DFT results

r2SCAN gives Mg1 O6 Pt3 (Cmmm) a rate of change of the band gap with pressure of 13.0 meV/GPa, a calculated hydrostatic deformation potential of the gap (dE_g/dlnV) of -2.74 eV, a calculated direct band gap deformation potential ∂Eg,dir/∂ln V of -2.80 eV and a bulk modulus of elasticity of 211 GPa.

r2SCAN gives Li4ScPu3Se8 (R-3m) a hole effective density of states (Nv) at 300 K of 2e+21 cm^-3, a ΔE to next VB (same spin) of 0.00 eV and an absolute energy difference between the majority- and minority-spin VBMs of 1.12 eV.